Calculated properties

* In2GeBi2 [C2/m], on the lattice of In2SnBi2: mBEEF (remark: doubtful) N(E) within ~0.2 eV of EF 0.372 states/eV per atom
* orthorhombic Mo2RuNi [Pmmm]: r2SCAN N(E) within ~0.2 eV of EF 0.881 states/eV per atom, average Fermi velocity 3.695 10⁵ m/s, intraband plasma frequency ωp (isotropic average) 6.101 eV, bulk resistivity × MFP, directional mean 7.570 10⁻¹⁶ Ω m², total energy with respect to the P4/mmm structure 53.39 meV/atom
* rhombohedral Ba2CuZn [R3m], under 1.5 GPa pressure: MS-PBEl N(E) within ~0.2 eV of EF 0.835 states/eV per atom, average Fermi velocity 3.902 10⁵ m/s
* trigonal Ga3AlN3As [P3m1]: SCAN+rVV10 N(E) within ~0.2 eV of EF 0.101 states/eV per atom
* tetragonal Ti2Pt2Ni2InAl [P-4m2], under 9 GPa pressure: r2SCAN N(E) within ~0.2 eV of EF 0.741 states/eV per atom
* trigonal AgNi2InSb [P3m1]: r2SCAN+rVV10 N(E) within ~0.2 eV of EF 0.340 states/eV per atom
* tetragonal GaAs [I4mm]: GAM N(E) within ~0.2 eV of EF 0.446 states/eV per atom, average Fermi velocity 7.757 10⁵ m/s, intraband plasma frequency ωp (isotropic average) 6.093 eV, basal-plane Drude plasma energy ħω_p 7.325 eV, c-axis unscreened plasma energy 2.016 eV, bulk resistivity × MFP, directional mean 12.19 10⁻¹⁶ Ω m²
* tetragonal Sr2LaCu [P4mm], fixed Ca2LaCu cell: HSE06 N(E) within ~0.2 eV of EF 1.004 states/eV per atom, average Fermi velocity 2.427 10⁵ m/s